Task: estimate the HSE06 result for LiBeN (Pnma).
Answer: calculated bandgap energy 4.1 eV

Q: What does r2SCAN give for pyrite-type MnS2?
A: The max. atomic moment is 4.28 Bohr magnetons, the saturation magnetic polarisation J_s is 0.00 T and the energy of the lowest non-ferromagnetic order relative to the ferromagnetic state is -115 meV per magnetic atom.
In the lab, it shows an ordered moment of 5 μB (pyrite, for Mn).